- α-quartz GeO2 in P3121, Hf_Ge–Si_Ge pair, charge +1, spin 1/2, about C1 symmetry, nucleus: Ge with 4 O at 1.73 to 1.76 Å, 3.48 Å from the atom with the most spin: HSE06 hybrid DFT (remark: HSE06, which gave the structure, may spread the hole too far) nuclear quadrupole coupling constant CQ of ⁷³Ge -27.4 MHz, quadrupolar asymmetry parameter ηQ 0.22, spin density integrated over the atom's Voronoi cell -0.002 electrons, s-orbital spin population in the atom's PAW sphere -0.001 electrons, p contribution to the site's PAW-sphere spin magnetisation -0.002 electrons, d-orbital spin population in the atom's PAW sphere 0.001 electrons